## IrIn2O6 (100) [Pnnm], 10.0 Å thick film
r2SCAN+D3(BJ)-ATM results
work function φ: 6.51 eV

## HfZr2CN2 (100) [I4/mmm], 9.7 Å thick film
MS0 results
work function φ: 2.80 eV

## SrRuZnP [P4/nmm]
HSEsol results
density of states N(E) averaged over approximately E_F ± 0.4 eV: 0.331 states/eV per atom

## Mg5Sb [Cmmm], manganese atom occupying a magnesium lattice site (site 2 of 3), 1 out of 30
r²SCAN results
density of states N(E) averaged over approximately E_F ± 0.4 eV: 0.376 states/eV per atom
spin polarisation near the Fermi level: -1.54 %
net μ_spin per cell: 3.964 Bohr magnetons
highest spin moment of any atom: 4.278 Bohr magnetons